* amorphous InGaZnO4 (cooled at 3 K/ps), O atom (bonded to 3 Ga; to 2 Ga and 1 Zn without the defect; 1.52 Å from the defect) at an O vacancy holding one H (charge +1; as H on metal; the missing O was bonded to 3 Ga; nearest metals Ga at 1.6 Å, Ga at 2.1 Å, Ga at 2.7 Å, Ga at 2.8 Å and In at 3.3 Å): DFT-r2SCAN (remark: not checked against measurements; a learned potential made the glass; includes a lasting rearrangement of the glass; without the cell's charged background, about 0.2 eV higher per unit of positive charge; with the core hole its sign may differ) initial-state ΔBE(O 1s) vs. the O mean in the defect-free film 0.51 eV, change in the atom's initial-state O 1s binding energy on introducing the defect 0.27 eV
* low-density amorphous SiO2, one H2O molecule, deepest energy well in a single cell, centered 2.99 Å from the closest atom of the undisturbed matrix, with a closest contact of 2.39 Å between H and O: r2SCAN on r2SCAN+rVV10 geometries (remark: not checked against measurements; the glass is a bond-switching model) insertion energy (from the gas phase, negative when bound) -0.38 eV